Computed values

r2SCAN+rVV10 predicts that Ba₆SbSe₄ in Cmcm has a mean Bader charge on barium atoms of 1.32 e, a mean Bader charge on antimony atoms of -1.92 e and a mean Bader charge on selenium atoms of -1.46 e.